With DFT (LDA), we obtain for Pd<sub>i</sub><sup>0</sup> in RuPdSi<sub>4</sub> in R-3m (24-atom cell, chemical potentials of the pure elements) (remark: doubtful: it includes the strain energy of another functional's geometry) a ΔE<sub>f</sub> of -0.78 eV.

Calculations on Te<sub>i</sub><sup>0</sup> in CsGdCdTe<sub>3</sub> in Cmcm (calculated in a cell of 36 atoms) with DFT-HSE06 (remark: doubtful) yield a calculated maximum bandgap in the neighbourhood of the Fermi energy of 2.105 eV, a calculated E<sub>gap</sub> (HOMO-LUMO) of 2.105 eV and a total magnetic moment per cell of 42 μ_B.

With DFT-PBE, we obtain for a (111) slab of delta-titanium(II) hydride in Fm-3m (7.7 Å thin film) a geometric slab thickness excluding atomic radii of 6.872 angstrom and a separation of the closest pair of atoms of 1.909 angstrom.

Calculations on Cd<sub>Au</sub> in A15 V<sub>3</sub>Au in Pm-3n (1-in-8 replacement) with DFT-PBEsol yield a D(E) averaged from about 0.4 eV below to about 0.4 eV above E<sub>F</sub> of 1.379 states/eV per atom, a spin polarization near the Fermi level of 0.56 % and a maximum site-projected spin moment of 0.030 μ_B.

With DFT-PBEsol, we obtain for the (100) surface of Mg2SnSiN4 in I-4 (9.4 Å film) an electron affinity (EA) of 5.07 eV.

Calculations on an atomically thin sheet of TiSeS with DFT-PBE yield a VBM depth below vacuum of 6.05 eV.

Calculations on Sr2TiNbO6 in P4/mmm with DFT-r2SCAN (remark: doubtful: it includes the strain energy of another functional's geometry) yield a formation energy of -3.26 eV/atom.

Calculations on the (11-20) surface of wurtzite InN in P63mc (7.1 Å film) with DFT-PBE yield a VBM depth below vacuum of 5.33 eV.

With DFT-PBEsol, we obtain for the (10-10) surface of PtCdAl2 in P-3m1 (10.7 Å film) a D(E) averaged from about 0.2 eV below to about 0.2 eV above E<sub>F</sub> of 0.371 states/eV per atom.

Calculations on a (010)-cut slab of CaZrSi<sub>2</sub> (thickness: approx. 8 Å, indexing: ordered cell, substitution: La for outermost Ca) with DFT-PBE (remark: doubtful) yield a density of states at the Fermi level of 0.882 states/eV per atom.

With DFT-r2SCAN, we obtain for Ti<sub>Ta</sub><sup>0</sup> in TiTaSi<sub>4</sub> in F222 (calculated in a cell of 36 atoms) an average outward displacement of the defect's nearest neighbors of -0.024 angstrom and a largest host-atom relaxation distance of 0.048 angstrom.

Calculations on V<sub>O</sub><sup>0</sup> (site 4 of 4) in HfSn<sub>2</sub>SiO<sub>8</sub> in Cmm2 (calculated in a cell of 24 atoms) with DFT-PBEsol yield a largest host-atom relaxation distance of 0.583 angstrom.

With DFT-r2SCAN, we obtain for Ga<sub>As</sub><sup>0</sup> (next to 4 Ga) in Ga<sub>2</sub>AlPAs<sub>2</sub> in P3m1 (24-atom cell, chemical potentials of the pure elements) (remark: doubtful: it includes the strain energy of another functional's geometry) a ΔE<sub>f</sub> of 2.02 eV.

With HSE06@PBE, we obtain for a (110) slab of antifluorite dilithium selenide (12.8 Å thin film) a calculated E<sub>g</sub> of 4.00 eV.

Calculations on a (010) slab of zirconium orthogermanate in Cmmm (10.1 Å thin film) with rigid-ion Morse (force field) yield a surface formation energy of 2.19 J/m².

With r²SCAN+rVV10, we obtain for the (0001) surface of Fe2O3 in R-3c (6.6 Å film) a net spin moment of 1.26 μB per atom.